DFT results

1. initially bare tetragonal SrTiO3(001), TiO2-ended, after replacing 0.8 O per nm² by 2 Cl each, reaction O(surface) + Cl2(g) → 2 Cl(surface) + 1/2 O2(g), 1.21 nm² cell: HSE06//r2SCAN+rVV10 (remark: not checked against measurements) mean reaction energy (from zero up to this coverage) -1.28 eV
2. ZB gallium monoarsenide, Mg(Ga)–V(As), charge +1, spin 1/2, about C3v symmetry, nucleus: Ga with 4 As at 2.46 to 2.48 Å, 3.82 Å from the atom with the most spin, mean of 6 alike: HSE06 (remark: this charge is never the stable one; not fully relaxed; the isotropic part lacks core polarization) isotropic ⁶⁹Ga hyperfine coupling a 34.7 MHz, axial ⁶⁹Ga hyperfine coupling b (A∥ = a + 2b) 1.80 MHz
3. a bilayer of H-WSeTe (Se-W-Te from the bottom) in AbA CbC stacking, sites lettered from the bottom, anions in capitals: HSE06 on r2SCAN+rVV10 geometries (remark: not checked against measurements) calculated band gap 1.13 eV
4. diamond cubic Si (Fd-3m), C on Si's site next to interstitial Co, in its lowest form at each charge: HSE06 (remark: the pair may not be bound) relaxation volume (charge +1, Fermi level at the valence band top) -19.4 Å³, relaxation volume (charge +1, Fermi level at the conduction band bottom) -22.2 Å³, slope of the formation energy with tensile biaxial strain in the (001) plane (charge +1, Fermi level at the valence band top, minimum over orientations) 145 meV/%, slope of the formation energy with tensile biaxial strain in the (001) plane (charge +1, Fermi level at the valence band top, maximum over orientations) 157 meV/%, slope of the formation energy with tensile strain under uniaxial stress along [110] (charge +1, Fermi level at the valence band top, minimum over orientations) 68 meV/%, slope of the formation energy with tensile strain under uniaxial stress along [110] (charge +1, Fermi level at the valence band top, maximum over orientations) 74 meV/%
5. dissociation of adsorbed MoOCl4 into MoOCl3* and Cl* on Si-terminated Mo3Si(110) bearing 3.0 N(CH3)2 per nm², A = 1.35 nm²: harmonic transition-state theory on RPBE//rev-vdW-DF2 (remark: the layer rearranges into a higher form than its reference, and a lower one may exist; may be too fast, as any rise to the separated fragments isn't counted) log10 of the forward rate constant in s⁻¹ (200 °C) 8.4, log10 of the forward rate constant in s⁻¹ (300 °C) 9.2, log10 of the forward rate constant in s⁻¹ (400 °C) 9.7, log10 of the reaction probability per collision from the gas (300 °C, if the layer doesn't block it) -2.8
6. gas-phase ligand exchange PtH2(CH3)Cp + SiH4 → PtH3Cp + SiH3CH3: transition-state theory with Eckart tunneling on ωB97M-V//ωB97X-D3(BJ) (remark: not checked against measurements; part of the path wasn't followed, so the barrier may be higher; a far lower saddle may exist) log10 of the rate constant in cm³ molecule⁻¹ s⁻¹ (100 °C, high-pressure limit) -39.4, log10 of the rate constant in cm³ molecule⁻¹ s⁻¹ (200 °C, high-pressure limit) -34.0, log10 of the rate constant in cm³ molecule⁻¹ s⁻¹ (300 °C, high-pressure limit) -30.4, log10 of the rate constant in cm³ molecule⁻¹ s⁻¹ (400 °C, high-pressure limit) -27.9
7. amorphous InGaZnO4 surface with 6.9 OH groups per nm², band of the O-H stretch of hydrogen-bonded OH bonded to Al and In (one mode per cell) at the reacting site before the step O-AlCl2* + H2O → O-AlCl(OH)* + HCl (earlier: AlCl3 monomer binds at O-H and loses Cl as HCl), simulation cell of 1.2 nm²: r2SCAN+rVV10 (remark: such values missed their lab check in r2SCAN+rVV10; one small patch, and a learned potential made the glass; rough for a hydrogen-bonded group) anharmonic wavenumber (Morse estimate) 2748 cm-1
8. aqueous Si-O scission with the H3PO4/H3O⁺ pair as the etchant (Si(OSiH3)(OH)2-OSiH3 cluster for SiO2), 3 extra explicit H2O, [preassociated etchant] = 1 M, associative alternative to the lowest-energy path found: PBE0-D3(BJ)/SMD//B3LYP-D4 (remark: this method missed its lab check) Gibbs energy barrier at 25 °C (largest rise from the reactants or any minimum reached first) 78.4 kJ/mol